Simulation summary

| formula | space group | system | measured | method | remark | result |
|---|---|---|---|---|---|---|
| Sc2TeSe3 | P1 | - | - | r²SCAN | doubtful: the gap is so narrow that the bands may be inverted | electron effective mass 0.47 m₀ |
| Pd3CuAu2In6 | R-3 | - | - | SevenNet-l3i5 (machine-learned potential) | without LO-TO splitting | ω_max(Γ) 177 cm⁻¹ |
| Fe2TlNaSe4 | C2 | - | - | r²SCAN | doubtful: it relaxed to a cell whose proportions differ from the given one's by over 8% | magnetization M 0.00 μB/atom |
| zinc-blende BeS | F-43m | -1.5% biaxial strain in the (001) plane | - | MS-PBEl | - | elastic strain energy 3.878 meV atom⁻¹; average in-plane stress (tensile positive) -2.819 GPa |
| Hf2CN4 | P-3m1 | - | - | PBE0 | - | computed band-gap energy 4.33 eV |
| ZrO2 | Pnma | - | ZrO2 (phase not stated): formation enthalpy -259 kcal/mol, or -3.74 eV/atom (298 K) | r2SCAN+D3(BJ)-ATM | - | E_form -3.76 eV/atom |
| Hg2Cd2SeTe3 | Fmm2 | - | - | mBJ | - | hole conductivity effective mass (directional harmonic mean) 0.209 m₀ |
| Ge2As2Te5 | P-3m1 | -2.25% uniaxial strain along [11-20] | - | vdW-DF-cx | doubtful: the gap is so narrow that the bands may be crossed or inverted | computed direct band gap 0.251 eV |